{"compound": "RuRhCo2", "space_group": "Cmmm", "system": "+1.6% biaxial strain in the (001) plane", "method": "PBE", "DOS within ~0.2 eV of EF [states/eV per atom]": 1.368, "Fermi-surface average of vF [10⁵ m/s]": 3.532, "spin polarisation near the Fermi level [%]": -4.85, "largest local spin magnetic moment μ_spin [μB]": 1.000}